Computed values

gas-phase ligand-exchange reaction MoO₂Br₂ + Zn(C₂H₅)₂ → MoO₂(C₂H₅)Br + Zn(C₂H₅)Br by transition-state theory with Eckart tunneling on ωB97M-V//ωB97X-D3(BJ) (remark: not checked against measurements) => log₁₀ of the rate coefficient in cm³ molecule⁻¹ s⁻¹ at 100 °C in the high-pressure limit -17.1, log₁₀ of the rate coefficient in cm³ molecule⁻¹ s⁻¹ at 200 °C in the high-pressure limit -16.9, log₁₀ of the rate coefficient in cm³ molecule⁻¹ s⁻¹ at 300 °C in the high-pressure limit -16.8, log₁₀ of the rate coefficient in cm³ molecule⁻¹ s⁻¹ at 400 °C in the high-pressure limit -16.6
gas-phase reaction Hf(N(CH3)2)3Cp + SiH3NHSiH3 → Hf(N(SiH3)2)(N(CH3)2)3 + CpH, second reactant: a molecular model of an imide bridge; surface modeled: silicon nitride by transition-state theory with Eckart tunneling on PBE0-D3(BJ)//ωB97X-D3(BJ) (remark: not checked against measurements) => log₁₀ of the rate coefficient in cm³ molecule⁻¹ s⁻¹ at 100 °C in the high-pressure limit -29.1, log₁₀ of the rate coefficient in cm³ molecule⁻¹ s⁻¹ at 200 °C in the high-pressure limit -26.5, log₁₀ of the rate coefficient in cm³ molecule⁻¹ s⁻¹ at 300 °C in the high-pressure limit -24.8, log₁₀ of the rate coefficient in cm³ molecule⁻¹ s⁻¹ at 400 °C in the high-pressure limit -23.5
the gas-phase abstraction MoBr4 + SiH3 → MoBr3 + SiH3Br by transition-state theory with Eckart tunneling on PW6B95-D3(BJ)//ωB97X-D3(BJ) (remark: not checked against measurements; in ωB97M-V at 300 °C it's limited by collisions, so only an upper bound; overstated, as the saddle lies below the reactants) => log₁₀ of the rate coefficient in cm³ molecule⁻¹ s⁻¹ at 100 °C in the high-pressure limit -9.4, log₁₀ of the rate coefficient in cm³ molecule⁻¹ s⁻¹ at 200 °C in the high-pressure limit -9.3, log₁₀ of the rate coefficient in cm³ molecule⁻¹ s⁻¹ at 300 °C in the high-pressure limit -9.4, log₁₀ of the rate coefficient in cm³ molecule⁻¹ s⁻¹ at 400 °C in the high-pressure limit -9.6
gas-phase reaction TiBr₄ + N₂H₄ → Ti(NH₂NH)Br₃ + HBr by transition-state theory with Eckart tunneling on ωB97M-V//ωB97X-D3(BJ) (remark: this method missed its lab check on rates; one step's saddle wasn't found in DFT) => log₁₀ of the rate coefficient in cm³ molecule⁻¹ s⁻¹ at 100 °C in the high-pressure limit -12.9, log₁₀ of the rate coefficient in cm³ molecule⁻¹ s⁻¹ at 200 °C in the high-pressure limit -13.1, log₁₀ of the rate coefficient in cm³ molecule⁻¹ s⁻¹ at 300 °C in the high-pressure limit -13.2, log₁₀ of the rate coefficient in cm³ molecule⁻¹ s⁻¹ at 400 °C in the high-pressure limit -13.2
gas-phase ligand exchange between MoF₆ and Al(N(CH₃)₂)3 to form Mo(N(CH₃)₂)F₅ and Al(N(CH₃)₂)2F by transition-state theory with Eckart tunneling on PBE0-D3(BJ)//ωB97X-D3(BJ) (remark: not checked against measurements; overstated, as the saddle lies below the reactants) => log₁₀ of the rate coefficient in cm³ molecule⁻¹ s⁻¹ at 100 °C in the high-pressure limit -11.3, log₁₀ of the rate coefficient in cm³ molecule⁻¹ s⁻¹ at 200 °C in the high-pressure limit -12.0, log₁₀ of the rate coefficient in cm³ molecule⁻¹ s⁻¹ at 300 °C in the high-pressure limit -12.4, log₁₀ of the rate coefficient in cm³ molecule⁻¹ s⁻¹ at 400 °C in the high-pressure limit -12.7
gas-phase reaction Hf(CH3)2Cp2 + C6H5OH → Hf(OC6H5)(CH3)2Cp + CpH, second reactant: a molecular model of a phenolic hydroxyl; surface modeled: an oxidised carbon mask, or a resist by transition-state theory with Eckart tunneling on PBE0-D3(BJ)//ωB97X-D3(BJ) (remark: not checked against measurements; part of the path wasn't followed, so the barrier may be higher) => log₁₀ of the rate coefficient in cm³ molecule⁻¹ s⁻¹ at 100 °C in the high-pressure limit -24.9, log₁₀ of the rate coefficient in cm³ molecule⁻¹ s⁻¹ at 200 °C in the high-pressure limit -23.1, log₁₀ of the rate coefficient in cm³ molecule⁻¹ s⁻¹ at 300 °C in the high-pressure limit -21.9, log₁₀ of the rate coefficient in cm³ molecule⁻¹ s⁻¹ at 400 °C in the high-pressure limit -21.0
gas-phase reaction RhCl(CO)₂ + HCOOH → Rh(HCOO)(CO)₂ + HCl by transition-state theory with Eckart tunneling on PBE0-D3(BJ)//ωB97X-D3(BJ) (remark: the same calculation in ωB97M-V missed its lab check on rates; overstated, as the saddle lies below the reactants) => log₁₀ of the rate coefficient in cm³ molecule⁻¹ s⁻¹ at 100 °C in the high-pressure limit -11.4, log₁₀ of the rate coefficient in cm³ molecule⁻¹ s⁻¹ at 200 °C in the high-pressure limit -12.2, log₁₀ of the rate coefficient in cm³ molecule⁻¹ s⁻¹ at 300 °C in the high-pressure limit -12.7, log₁₀ of the rate coefficient in cm³ molecule⁻¹ s⁻¹ at 400 °C in the high-pressure limit -13.0
gas-phase oxidative addition Pt(CH3)2(cod) + HCl → PtH(CH3)2(cod)Cl, cod: 1,5-cyclooctadiene by transition-state theory with Eckart tunneling on r2SCAN-D4//ωB97X-D3(BJ) (remark: the same calculation in ωB97M-V missed its lab check on rates; may be far slower at low pressure) => log₁₀ of the rate coefficient in cm³ molecule⁻¹ s⁻¹ at 100 °C in the high-pressure limit -24.8, log₁₀ of the rate coefficient in cm³ molecule⁻¹ s⁻¹ at 200 °C in the high-pressure limit -22.3, log₁₀ of the rate coefficient in cm³ molecule⁻¹ s⁻¹ at 300 °C in the high-pressure limit -20.7, log₁₀ of the rate coefficient in cm³ molecule⁻¹ s⁻¹ at 400 °C in the high-pressure limit -19.5
the gas-phase protolysis TaCl5 + HI → TaCl4I + HCl by transition-state theory with Eckart tunneling on CCSD(T)//ωB97X-D3(BJ) (remark: the same calculation in ωB97M-V missed its lab check on rates; its basis overbinds saddles with such heavy atoms, so the barrier is probably too low) => log₁₀ of the rate coefficient in cm³ molecule⁻¹ s⁻¹ at 100 °C in the high-pressure limit -16.7, log₁₀ of the rate coefficient in cm³ molecule⁻¹ s⁻¹ at 200 °C in the high-pressure limit -15.9, log₁₀ of the rate coefficient in cm³ molecule⁻¹ s⁻¹ at 300 °C in the high-pressure limit -15.4, log₁₀ of the rate coefficient in cm³ molecule⁻¹ s⁻¹ at 400 °C in the high-pressure limit -15.0
gas-phase ligand-exchange reaction TiCl₄ + SiH₂Cl₂ → TiHCl₃ + SiHCl₃ by transition-state theory with Eckart tunneling on ωB97M-V//ωB97X-D3(BJ) (remark: not checked against measurements; part of the path wasn't followed, so the barrier may be higher) => log₁₀ of the rate coefficient in cm³ molecule⁻¹ s⁻¹ at 100 °C in the high-pressure limit -30.6, log₁₀ of the rate coefficient in cm³ molecule⁻¹ s⁻¹ at 200 °C in the high-pressure limit -27.3, log₁₀ of the rate coefficient in cm³ molecule⁻¹ s⁻¹ at 300 °C in the high-pressure limit -25.0, log₁₀ of the rate coefficient in cm³ molecule⁻¹ s⁻¹ at 400 °C in the high-pressure limit -23.5
gas-phase reaction MoO2Cl2 + C6H5OH → MoO(OC6H5)(OH)Cl2, second reactant: a molecular model of a phenolic hydroxyl; surface modeled: an oxidised carbon mask, or a resist by transition-state theory with Eckart tunneling on PBE0-D3(BJ)//ωB97X-D3(BJ) (remark: not checked against measurements) => log₁₀ of the rate coefficient in cm³ molecule⁻¹ s⁻¹ at 100 °C in the high-pressure limit -24.0, log₁₀ of the rate coefficient in cm³ molecule⁻¹ s⁻¹ at 200 °C in the high-pressure limit -22.3, log₁₀ of the rate coefficient in cm³ molecule⁻¹ s⁻¹ at 300 °C in the high-pressure limit -21.2, log₁₀ of the rate coefficient in cm³ molecule⁻¹ s⁻¹ at 400 °C in the high-pressure limit -20.4
the gas-phase reaction HN(CH3)2 + Si(NH2)(OSiH3)3 → NH3 + Si(OSiH3)3(N(CH3)2), second reactant: a molecular model of an amino group on oxide; surface modeled: silicon oxynitride by transition-state theory with Eckart tunneling on ωB97M-V//ωB97X-D3(BJ) (remark: not checked against measurements; part of the path wasn't followed, so the barrier may be higher) => log₁₀ of the rate coefficient in cm³ molecule⁻¹ s⁻¹ at 100 °C in the high-pressure limit -29.5, log₁₀ of the rate coefficient in cm³ molecule⁻¹ s⁻¹ at 200 °C in the high-pressure limit -26.9, log₁₀ of the rate coefficient in cm³ molecule⁻¹ s⁻¹ at 300 °C in the high-pressure limit -25.1, log₁₀ of the rate coefficient in cm³ molecule⁻¹ s⁻¹ at 400 °C in the high-pressure limit -23.8
gas-phase reaction HN(CH3)2 + Si(CH3)(OSiH3)3 → CH4 + Si(OSiH3)3(N(CH3)2), second reactant: a molecular model of a methyl; surface modeled: a low-k organosilicate by transition-state theory with Eckart tunneling on r2SCAN-D4//ωB97X-D3(BJ) (remark: not checked against measurements) => log₁₀ of the rate coefficient in cm³ molecule⁻¹ s⁻¹ at 100 °C in the high-pressure limit -37.4, log₁₀ of the rate coefficient in cm³ molecule⁻¹ s⁻¹ at 200 °C in the high-pressure limit -32.6, log₁₀ of the rate coefficient in cm³ molecule⁻¹ s⁻¹ at 300 °C in the high-pressure limit -29.5, log₁₀ of the rate coefficient in cm³ molecule⁻¹ s⁻¹ at 400 °C in the high-pressure limit -27.2
gas-phase reaction Hf(N(CH3)2)3Cp + HOSiH2OSiH2OH → Hf(OSiH2OSiH2OH)(N(CH3)2)3 + CpH, second reactant: a molecular model of a pair of neighbouring silanols; surface modeled: silica by transition-state theory with Eckart tunneling on ωB97M-V//ωB97X-D3(BJ) (remark: not checked against measurements; a proton relay through the neighboring OH wasn't searched, and can be far lower; another of the model's groups binds in the highest saddle, which may lie too low) => log₁₀ of the rate coefficient in cm³ molecule⁻¹ s⁻¹ at 100 °C in the high-pressure limit -19.2, log₁₀ of the rate coefficient in cm³ molecule⁻¹ s⁻¹ at 200 °C in the high-pressure limit -18.9, log₁₀ of the rate coefficient in cm³ molecule⁻¹ s⁻¹ at 300 °C in the high-pressure limit -18.6, log₁₀ of the rate coefficient in cm³ molecule⁻¹ s⁻¹ at 400 °C in the high-pressure limit -18.3
gas-phase ligand-exchange reaction Ga(C₂H₅)₃ + Si₂H₆ → GaH(C₂H₅)₂ + CH₃CH₂SiH₂SiH₃ by transition-state theory with Eckart tunneling on PBE0-D3(BJ)//ωB97X-D3(BJ) (remark: not checked against measurements) => log₁₀ of the rate coefficient in cm³ molecule⁻¹ s⁻¹ at 100 °C in the high-pressure limit -28.5, log₁₀ of the rate coefficient in cm³ molecule⁻¹ s⁻¹ at 200 °C in the high-pressure limit -25.7, log₁₀ of the rate coefficient in cm³ molecule⁻¹ s⁻¹ at 300 °C in the high-pressure limit -23.8, log₁₀ of the rate coefficient in cm³ molecule⁻¹ s⁻¹ at 400 °C in the high-pressure limit -22.5
gas-phase reaction Hf(CH3)2Cp2 + B(OH)(OSiH3)2 → Hf(OB(OSiH3)2)(CH3)Cp2 + CH4, second reactant: a molecular model of boron's hydroxyl; surface modeled: silica by transition-state theory with Eckart tunneling on PBE0-D3(BJ)//ωB97X-D3(BJ) (remark: not checked against measurements) => log₁₀ of the rate coefficient in cm³ molecule⁻¹ s⁻¹ at 100 °C in the high-pressure limit -20.4, log₁₀ of the rate coefficient in cm³ molecule⁻¹ s⁻¹ at 200 °C in the high-pressure limit -19.8, log₁₀ of the rate coefficient in cm³ molecule⁻¹ s⁻¹ at 300 °C in the high-pressure limit -19.4, log₁₀ of the rate coefficient in cm³ molecule⁻¹ s⁻¹ at 400 °C in the high-pressure limit -19.1